Computed values

When substitutional N at the O site in a-InGaZnO with In:Ga:Zn = 3:1:1 (O site originally coordinated by Zn (2.07 Å) and three In (2.12, 2.16 and 2.22 Å)) is calculated with DD-PBE0 (remark: a learned potential made the glass; not checked against measurements, and a related check on crystals missed; one site in one model), the reaction energy Er for occupying the vacant O site from ½N2 (charge state going from 0 to -1, electron chemical potential at the CBM, negative if downhill) is -0.27 eV and the reaction energy Er for occupying the vacant O site from ½N2 (charge state going from +2 to -1, electron chemical potential at the CBM, negative if downhill) is -0.98 eV. We ran ωB97M-V/SMD//B3LYP-D4 with 12 explicit outer waters on the proton dissociation step [Mn(NH3)(H2O)5]^3+ <=> [Mn(NH3)(OH)(H2O)4]^2+ + H^+ in water (remark: this method missed its lab check; the method's mean absolute error on like measurements is 1.6 log units; a structure keeps a stray imaginary mode) and found that its dissociation constant (pKa, 25 °C) is 0.0 and its standard reaction Gibbs energy at 25 °C is 0.1 kJ mol⁻¹. We ran transition-state theory on optB88-vdW//r2SCAN+rVV10 on the reaction O-[C4H12NSi]* + Ru(acac)3 → O-Ru(acac)2* + [C4H12NSi]acac (Ru(acac)3 = tris(acetylacetonato)ruthenium) at a full inhibitor layer of bis(dimethylamino)dimethylsilane (bound by SiMe2(NMe2)2 + H* → SiC4H12N* + C2H7N; 0.7 per nm²) on methylated amorphous SiO2 (a model of SiOCH), with 2.8 Si-CH3 and 1.4 OH per nm² (1.45 nm² cell, gas at 10 Pa) (remark: not checked against measurements; a higher saddle may lie on the way; crowded by its periodic images; one patch of a glass that a learned potential made; the slab may have a lower form; with estimated vibrations) and found that its log10 of the site-normalised net rate (s⁻¹) at 150 °C, parallel reactions not considered is -33.5, its log10 of the site-normalised net rate (s⁻¹) at 250 °C, parallel reactions not considered is -27.5 and its log10 of the site-normalised net rate (s⁻¹) at 350 °C, parallel reactions not considered is -23.9. We ran scalar-relativistic r2SCAN on a single gas-phase pair of neutral B and Ta atoms (in the lowest electronic state located) and found that its highest occupied molecular orbital (HOMO) energy at r = 1.6 Å is -4.76 eV and its highest occupied molecular orbital (HOMO) energy at r = 1.8 Å is -4.56 eV. We ran PBE0-D3(BJ)//ωB97X-D3(BJ) on the gas-phase ion-pair formation e⁻ + GeH(vinyl) → GeH⁺ + C2H3⁻ + e⁻ (remark: not checked against measurements) and found that its thermochemical threshold Eth(0 K) is 10.42 eV. When tricarbonyl(trimethylenemethane)ruthenium adsorbed on a full inhibitor layer of HCOOH (bound by HCOOH → CHO2* + ½ H2; 5.6 per nm²), less one molecule per cell, on bare TiN(100) (1.78 nm² cell) is calculated with optB88-vdW//r2SCAN+rVV10 (remark: not checked against measurements), the adsorption energy of the intact molecule, negative when bound is -1.09 eV. When gaseous GaCl2(Me-amd) (name: dichloro(N,N'-dimethylacetamidinato)gallium) is calculated with ωB97X-D3(BJ), the Ga–Cl interatomic distance (central atom to ligand) is 2.147 Å, the Ga–N interatomic distance (central atom to ligand) is 1.971 Å, the Cl–Ga–Cl valence angle is 115 deg, the angle Cl-Ga-N is 116 deg and the N–Ga–N valence angle is 67 deg. We ran RPBE on S segregant at the Ti-terminated Mo(110)/TiN(111) coincidence interface (one solute atom per 0.98 nm², with TiN strained 0.2% and -2.7% to fit a 14:13 surface-cell match at 0.8° rotation) (remark: not checked against measurements; an idealized interface, with no sites tried inside the TiN) and found that its ΔE_seg for the most stable segregation site, bulk Mo substitutional reference (negative = attractive) is -1.26 eV.